Computed values

PBEsol+DMFT predicts that GaTiH6 (space group R-3m) has a highest long-lived on-site d-electron moment in the paramagnetic (PM) phase of 0.118 μB, a largest instantaneous d-electron local moment of 1.589 μB and a mass enhancement m*/m of 1.162.
PBEsol+DMFT predicts that CoNi (space group R-3m) has a highest long-lived on-site d-electron moment in the paramagnetic (PM) phase of 0.868 μB, a largest instantaneous d-electron local moment of 1.635 μB and a mass enhancement m*/m of 2.249.
PBEsol+DMFT gives YCo2In (space group P63/mmc) a highest long-lived on-site d-electron moment in the paramagnetic (PM) phase of 0.678 μB, a largest instantaneous d-electron local moment of 1.542 μB and a mass enhancement m*/m of 2.266.
PBEsol+DMFT predicts that VTaGe (space group I4/mmm) has a highest long-lived on-site d-electron moment in the paramagnetic (PM) phase of 0.914 μB, a largest instantaneous d-electron local moment of 2.124 μB and a mass enhancement m*/m of 1.831.
PBEsol+DMFT gives Mo3NbCN3 (space group P3m1) a highest long-lived on-site d-electron moment in the paramagnetic (PM) phase of 0.093 μB, a largest instantaneous d-electron local moment of 1.722 μB and a mass enhancement m*/m of 1.115.
PBEsol+DMFT predicts that CrLaC2 (space group Amm2) (under 4 GPa) has a highest long-lived on-site d-electron moment in the paramagnetic (PM) phase of 0.961 μB, a largest instantaneous d-electron local moment of 2.176 μB and a mass enhancement m*/m of 1.890.
PBEsol+DMFT predicts that Al2NiIr2MnZr2 (space group P-4m2) has a highest long-lived on-site d-electron moment in the paramagnetic (PM) phase of 0.707 μB, a largest instantaneous d-electron local moment of 2.002 μB and a mass enhancement m*/m of 1.429.
PBEsol+DMFT predicts that Al2CoLu (space group Cmcm) has a highest long-lived on-site d-electron moment in the paramagnetic (PM) phase of 0.125 μB, a largest instantaneous d-electron local moment of 1.356 μB and a mass enhancement m*/m of 1.149.
PBEsol+DMFT predicts that Fe2TeSeS2 (space group Pm) has a highest long-lived on-site d-electron moment in the paramagnetic (PM) phase of 0.207 μB, a largest instantaneous d-electron local moment of 1.622 μB and a mass enhancement m*/m of 1.243.
PBEsol+DMFT predicts that NbMoPt6 (space group P4/mmm) (-1% biaxial strain in the (001) plane) has a highest long-lived on-site d-electron moment in the paramagnetic (PM) phase of 1.198 μB, a largest instantaneous d-electron local moment of 2.132 μB and a mass enhancement m*/m of 1.499.
PBEsol+DMFT predicts that Pt4Ru5 (space group I4/mmm) (under uniaxial strain of +2% in the [110] direction) has a highest long-lived on-site d-electron moment in the paramagnetic (PM) phase of 0.166 μB, a largest instantaneous d-electron local moment of 1.600 μB and a mass enhancement m*/m of 1.175.
PBEsol+DMFT gives Mn2Rh3Sb (space group P-3m1) (-3% biaxial strain in the (0001) plane) a highest long-lived on-site d-electron moment in the paramagnetic (PM) phase of 3.881 μB and a largest instantaneous d-electron local moment of 3.987 μB.
PBEsol+DMFT predicts that Cu3Pd2Ni2Re (space group P4mm) has a highest long-lived on-site d-electron moment in the paramagnetic (PM) phase of 0.130 μB, a largest instantaneous d-electron local moment of 1.036 μB and a mass enhancement m*/m of 1.191.
PBEsol+DMFT predicts that CrMnTiO6 (space group P312) (remark: not the ground state) has a highest long-lived on-site d-electron moment in the paramagnetic (PM) phase of 2.858 μB and a largest instantaneous d-electron local moment of 3.076 μB.
PBEsol+DMFT predicts that Fe5Co2Ni (space group I4/mmm) (+2% biaxial strain in the (001) plane) has a highest long-lived on-site d-electron moment in the paramagnetic (PM) phase of 2.373 μB and a largest instantaneous d-electron local moment of 2.658 μB.
PBEsol+DMFT predicts that Mn4Co3Ni (space group I4/mmm) has a highest long-lived on-site d-electron moment in the paramagnetic (PM) phase of 3.265 μB and a largest instantaneous d-electron local moment of 3.485 μB.